| Formula | Case | Theory | Remark | Chain tilt with respect to the substrate normal [degrees] |
|---|---|---|---|---|
| clean Cu(111) | ordered monolayer of the sulfonic acid C4H10O3S (R-SO3H → RSO3* + ½ H2, R = butyl), surface density 3.64 molecules per nm², 1 in each cell | rev-vdW-DF2 | this kind of calculation missed its lab check; such tilts were far too large | 47 |
| clean Cu2O(111) surface | ordered monolayer of the alcohol C8H18O (R-OH → RO* + H*, R = octyl, H* on a surface anion), surface density 3.23 molecules per nm², 1 in each cell | rev-vdW-DF2 | this kind of calculation missed its lab check; such tilts were far too large; a non-stoichiometric surface may be more stable; protons moved, so the layer isn't quite the equation's product; includes a rearrangement of the surface | 54 |
| clean Ru(0001) | ordered monolayer of the thiol C12H23F3S (R-SH → RS* + ½ H2, R = 12,12,12-trifluorododecyl), surface density 3.97 molecules per nm², 1 in each cell | rev-vdW-DF2 | this kind of calculation missed its lab check; such tilts were far too large | 46 |
| clean W(110) | ordered monolayer of the sulfonic acid C10H5F17O3S (R-SO3H → RSO3* + ½ H2, R = 1H,1H,2H,2H-perfluorodecyl), surface density 2.36 molecules per nm², 1 in each cell | rev-vdW-DF2 | this kind of calculation missed its lab check; such tilts were far too large | 57 |
| clean Mo(110) | ordered monolayer of the thiol C6H6S (R-SH → RS* + ½ H2, R = phenyl), surface density 3.58 molecules per nm², 1 in each cell | rev-vdW-DF2 | this kind of calculation missed its lab check; such tilts were far too large | 46 |